Formula; Symmetry; Functional; Theoretical Eg [eV]
K2Ti2O5; #12; HSE06 hybrid DFT; 5.19
MgBe2BP2O8(PO4); I-4; HSE06 hybrid DFT; 7.14